Computed values

When an O atom (bonded to 1 In and 3 Zn; 3.79 Å from the defect) at interstitial H (charge -1; as H on metal; nearest metals Ga at 1.5 Å, Ga at 2.3 Å, Zn at 2.5 Å, Zn at 3.0 Å and Ga at 3.1 Å) in amorphous multicomponent oxide with In, Ga and Zn cations in a mole ratio of 1:1:4 is calculated with r²SCAN (remark: not checked against measurements; a learned potential made the glass; usually not the lowest form at this charge; without the cell's charged background, about 0.2 eV higher per unit of positive charge; with the core hole its sign may differ), the ΔEB(O 1s, initial state) with respect to the pristine-film O average is -0.56 eV and the initial-state O 1s core-level shift (CLS) from the same atom's binding energy in the pristine structure is -0.40 eV. When gaseous SeF (name: selenium monofluoride) is calculated with CCSD(T)//ωB97X-D3(BJ) (remark: not checked against measurements), the vertical ionisation energy (VIE) is 9.85 eV, the adiabatic ionization potential is 9.77 eV, the electron affinity at the fixed neutral geometry is 2.10 eV and the VDE of the anion is 2.34 eV. When the band of the umbrella of GeH3 bonded to Ge (one mode per cell) at the reacting site before the step GeH3* → GeH* + H2(g) (at the two atoms of one dimer (Ge-GeH3 and Ge-H)) on Si(001)-(2×1):H surface (termination intact outside the sites involved) (lateral cell size 2.4 nm²) is calculated with rev-vdW-DF2 (remark: not checked against measurements), the infrared band strength per cell for out-of-plane polarisation is 110 km/mol. We ran scalar-relativistic PBE0 on an isolated system of one neutral fluorine atom and one neutral cobalt atom (lowest electronic state found, relative to the separated-atom limit) (remark: not checked against measurements) and found that its interatomic potential at 1.5 Å is -3.065 eV.